chalcopyrite MgSnAs2 [I-42d]
functional: DFT (LDA)
atomic volume: 26.8 Å³ per atom

Ni4N [Pm-3m], +2.4% biaxial strain in the (001) plane, other dimensions held
functional: DFT (LDA)
N(E) within ~0.2 eV of E_F: 1.715 states/eV per atom
spin polarisation near the Fermi level: -53.05 %
maximum atom-resolved spin moment: 0.650 μB

SnGeO4 [I41md]
functional: optB88-vdW
atomic volume: 11.3 Å³ per atom

Cd1 Hg1 O2 [No. 194]
functional: DFT-r2SCAN
remark: doubtful: two programs disagree under PBEsol
calculated E_g (direct): 0.913 eV

Y2ZnIn [P4/mmm], +2.4% uniaxial strain along [001]
functional: DFT-PBEsol
lowest ω_opt(Γ) (< 0 if imaginary): 101.0 cm^-1

Mg2 Ni1 Pd1 [No. 225]
functional: LDA (VWN)
calculated E_gap: 0.00 eV

Cu2 Ga3 Ta1 [No. 123]
functional: DFT-PBEsol
remark: without LO-TO splitting
highest Γ-point phonon frequency: 208 cm^-1

Ag2 Pd5 Pt1 [No. 10]
functional: DFT-r2SCAN
atomic volume: 15.4 Å³ per atom

K1 Li2 Sb1 [No. 38]
functional: DFT-PBEsol
remark: doubtful: the cell's symmetry or starting geometry may have kept it from a lower structure
⟨d_NN⟩ (K site, 2-fold coordination): 3.024 Å

S4 V1 W1 [No. 38], lattice fixed to that of NbWS4
functional: HSE06+D3(BJ)
remark: doubtful
lowest ω_opt(Γ) (< 0 if imaginary): 40.41 cm^-1

C1 Si6 Sn1 [No. 8]
functional: r2SCAN+SOC
atomic volume: 18.5 Å³ per atom

zincblende BeS [No. 216], -1.5% equibiaxial strain in (111), other strain components zero
functional: QSGW
calculated E_g (direct): 7.743 eV

Ag3 Cu1 Sr2 Te4 [No. 21]
functional: optPBE-vdW
atomic volume: 27.7 Å³ per atom

CsH2P [Cm]
functional: DFT (LDA)
hole effective mass m_h* harmonically averaged over directions: 0.521 mₑ
shear modulus (VRH average): 11.57 GPa
E_VRH: 28.66 GPa
Poisson's ratio (Voigt–Reuss–Hill average): 0.239
v_L (polycrystal): 3.105 km s⁻¹

As1 Ga1 In1 Sb1 [No. 156], -0.75% (11-20) biaxial strain
functional: DFT-PBEsol
remark: without LO-TO splitting
highest Γ-point phonon frequency: 252 cm^-1

F5 Pd1 Rb2 [No. 123]
functional: rev-vdW-DF2
E_f: -2.20 eV atom⁻¹

Al1 Lu1 [No. 221]
functional: rSCAN
N(E) within ~0.2 eV of E_F: 0.378 states/eV per atom
mean carrier speed at the Fermi energy: 7.099 10⁵ m/s

Mg4 S4 Se1 Zn1 [No. 160]
functional: DFT-HSE06
calculated E_g (direct): 3.288 eV

Ir1 Nb1 Ta2 [No. 123]
functional: DFT-PBEsol
lowest ω_opt(Γ) (< 0 if imaginary): 104.0 cm^-1

Li4 Ra1 Sb2 [No. 166], -0.5% (0001) biaxial strain
functional: DFT-r2SCAN
calculated E_gap: 0.84 eV

MgCu2Sn2 [C2/m]
functional: DFT-PBEsol
calculated E_gap: 0.00 eV

Cu1 Mo6 Pt1 [No. 200]
functional: PET-OMAD-S (machine-learned potential)
lowest ω_opt(Γ) (< 0 if imaginary): 103.5 cm^-1

Cu3AuAg [C2/c]
functional: PET-OMat-S (machine-learned potential)
E_f: 0.03 eV atom⁻¹

C1 Co1 Mg1 Ni2 [No. 123]
functional: OFR2
N(E) within ~0.4 eV of E_F: 0.643 states/eV per atom